Simulation summary

ZnAgY₄ in No. 123 was studied in MACE-MPA-0 (machine-learned potential), where its lowest optical phonon at the zone centre (negative if imaginary) equals 55.93 cm⁻¹.

GaRh₂Ta in No. 139 was studied in DFT (PBEsol) (remark: doubtful), where its Drude plasma energy (mean over directions) equals 3.120 eV, its Drude plasma energy (in the basal plane) equals 2.054 eV and its resistivity times mean free path, ρλ (in the basal plane) equals 41.99 10⁻¹⁶ Ω m².

Within SCAN, Ga₃P₂As in No. 119 (under biaxial strain of -2% in the (001) plane) is found to have a volume of 21 Å³/atom.

K₃RbN₄F₂ in No. 8 was studied in r2SCAN meta-GGA, where its volume equals 19 Å³/atom.

Within DFT-LDA, ordered KSe₀.₅S₀.₅ in No. 186 is found to have a volume of 29 Å³/atom.

OsNO2F6 in Cmmm (at 6 GPa) was studied in optB88-vdW (remark: doubtful: differences from other cells or methods may come from unequal k-meshes, smearings or other settings), where its largest spin moment on one atom equals 2.154 μB.

Within HSE06 hybrid DFT, Al₅GaN₅Sb in No. 146 is found to have a computed smallest direct gap of 1.830 eV.

MoHfGe in No. 62 (+1.5% [010] uniaxial strain) was studied in SevenNet-l3i5 (machine-learned potential), where its lowest optical phonon at the zone centre (negative if imaginary) equals 69.49 cm⁻¹.

Within DFT-LDA, Si₂CGe in No. 156 (+2.4% (0001) biaxial strain, out-of-plane dimension fixed) is found to have a density of states within about 0.2 eV of the Fermi level of 0.198 states/eV per atom, a mean Fermi velocity of 4.713 10⁵ m/s, an energy relative to the unstrained cell of 12.49 meV/atom and a mean in-plane stress, positive in tension of 5.703 GPa.

Within PET-MAD-S 1.6 (machine-learned potential), RbHS in P21/m (+1.5% biaxial strain in the (010) plane) is found to have a volume of 27 Å³/atom.

Ge3TiO8 in Pmmm was studied in r2SCAN meta-GGA, where its density equals 5.671 g/cm³, its mean distance to the nearest neighbour equals 1.889 Å, its lattice constant a equals 2.881 Å, its lattice constant b equals 6.317 Å, its lattice constant c equals 6.336 Å and its mean distance from the Ti site to its 6 nearest neighbours equals 1.935 Å.

AlAu₂Zr in No. 71 was studied in r²SCAN+SOC, where its computed band gap equals 0.0 eV.

Within DFT (PBEsol), CoRhCaP₂ in No. 119 is found to have a density of states within about 0.2 eV of the Fermi level of 0.625 states/eV per atom, a spin polarisation near the Fermi level of 13.17 %, a shear modulus (Hill average) of 79.16 GPa, a Young's modulus (Hill average) of 197.3 GPa, an elastic constant C11 of 227.5 GPa and an elastic constant C12 of 64.04 GPa.

InMg₂Rh₃ in No. 123 was studied in PET-OMat-S (machine-learned potential), where its shear modulus (Hill average) equals 63.64 GPa, its Young's modulus (Hill average) equals 162.7 GPa, its elastic constant C11 equals 186.4 GPa, its elastic constant C12 equals 91.60 GPa, its elastic constant C13 equals 88.62 GPa and its elastic constant C33 equals 192.1 GPa.

Within SevenNet-0 (machine-learned potential), VTiC in No. 166 (remark: without LO-TO splitting) is found to have a top optical phonon of 549 cm-1.

InAsO₂ in No. 166 was studied in SevenNet-l3i5 (machine-learned potential), where its bulk modulus equals 163 GPa.